Computed values

[PET-MAD-S 1.6 (machine-learned potential)] Ca6Mg2CN (space group P4/mmm), 1 + 1 superlattice: arithmetic mean of the Voigt and Reuss shear moduli = 23.50 GPa, E_Hill = 57.90 GPa, ν (Hill average) = 0.232, speed of sound (longitudinal, polycrystalline) = 5.804 km/s, S-wave velocity of the polycrystalline material = 3.429 km/s, elastic Debye temperature θ_D = 380.9 K